Simulation summary

When (Zn, S)-codoped GaAs (10^20.7 and 10^17.6 cm⁻³, respectively) grown at 1000 °C and an anion share of 0.48 is calculated with r2SCAN (remark: in holes, at the solubility limit), the log10 of the doping limit per cm³ is 20.74.
When 4H-SiC, doped with 10^20.1 cm⁻³ Al, grown at 2200 °C with anion share 0.8 is calculated with r2SCAN (remark: in holes, at the solubility limit), the log10 of the doping limit per cm³ is 20.62.